First-principles data

Q: What does PBEsol ΔSCF on r²SCAN+rVV10 geometries give for a surface Al atom (bonded to 5 O; 1.4 Å below the adsorbate-free surface's top heavy atom) beside intact adsorbed BBr3 on hydroxylated α-Al2O3(0001) (15.3 bridging OH/nm²) (adsorbed at an areal density of 0.73/nm²) (remark: its lab check passed, but had no case like this; its calibration, in a metal, may not carry over; a bond of the surface opens)?
A: The Al 2p3/2 XPS binding energy referred to the vacuum level of the surface before adsorption and calibrated to a single measured peak is 77.73 eV.